According to BEEF-vdW on rev-vdW-DF2 geometries, an ordered monolayer of the phosphonic acid C18H39O3P (R-PO(OH)2 → RPO3H* + H*, R = octadecyl, H* on a surface anion) on bare Cu2O(111) (3.23 molecules per nm², 1 per cell) (remark: not checked against measurements; a non-stoichiometric surface may be more stable; includes a rearrangement of the surface) has a ΔE_rxn per molecule (vs uncoated surface + gas, negative if favourable) of -3.18 eV.

According to BEEF-vdW on rev-vdW-DF2 geometries, an ordered monolayer of the sulfonic acid C4H10O3S (R-SO3H → RSO3* + ½ H2, R = butyl) on adsorbate-free Cu(111) surface (Γ = 4.55 molecules nm⁻², 1/cell) (remark: not checked against measurements) has a ΔE_rxn per molecule (vs uncoated surface + gas, negative if favourable) of -0.86 eV and a work function Φ of the uncoated substrate of 4.97 eV.

At the BEEF-vdW on rev-vdW-DF2 geometries level, an ordered monolayer of the silanetriol C8H20O3Si (O-H* + R-Si(OH)3 → O-Si(OH)2R* + H2O, R = octyl) on α-cristobalite SiO₂(101) surface with 4.9 single silanol groups per nm² (Γ = 4.9 molecules nm⁻², 2/cell) (remark: not checked against measurements; the silanes aren't cross-linked) shows a ΔE_rxn per molecule (vs uncoated surface + gas, negative if favourable) of -1.05 eV.

According to optB88-vdW on rev-vdW-DF2 geometries, an ordered monolayer of the phosphonic acid C6H7O3P (R-PO(OH)2 → RPO3* + H2, R = phenyl) on adsorbate-free W(110) surface (Γ = 4.72 molecules nm⁻², 2/cell) (remark: not checked against measurements) has a ΔE_rxn per molecule (vs uncoated surface + gas, negative if favourable) of -4.01 eV.